The initial uptake of SiCl4 with no inhibitor on Si(100)-(2×1), with one Cl on each dimer atom versus amorphous SiO2 with 4.1 OH per nm² (precursor at 10 Pa) was studied in transition-state theory on HSE06-D3(BJ)//r2SCAN+rVV10 (no better than guessing on published processes) (remark: r2SCAN+rVV10 missed its lab check on sticking probabilities; first steps on ideal surfaces, not a film's selectivity; one patch of a glass that a learned potential made; the limits are for a further step that takes 1 s or no time; the reference surface relaxed to a lower form; the slab has a lower form; this approach missed its lab check on selectivity), where its lower limit of log₁₀[r_uptake(Cl-terminated Si)/r_uptake(SiO2)] at 500 °C equals -20.3, its lower limit of log₁₀[r_uptake(Cl-terminated Si)/r_uptake(SiO2)] at 600 °C equals -19.4, its upper limit on the base-10 logarithm of the ratio of precursor uptake rates on chlorine-passivated silicon versus SiO2 at 500 °C equals -18.3 and its upper limit on the base-10 logarithm of the ratio of precursor uptake rates on chlorine-passivated silicon versus SiO2 at 600 °C equals -16.1.